Computed values

- amorphous InGaZnO4 of low density (5.24 g/cm³), Ga atom (bonded to 4 O; 2.53 Å from the defect) at an O vacancy holding one H (charge -1; as H on metal; the missing O was bonded to 2 Ga and 1 Zn; nearest metals Ga at 1.4 Å, Ga at 1.4 Å, Zn at 1.9 Å, Ga at 3.8 Å and In at 3.8 Å): HSE06 on r²SCAN geometries (remark: such values missed their lab check; a learned potential made the glass; metals trap two of the electrons, and in HSE06 such forms are almost never as stable as charge +1) C_Q(⁷¹Ga) -16.1 MHz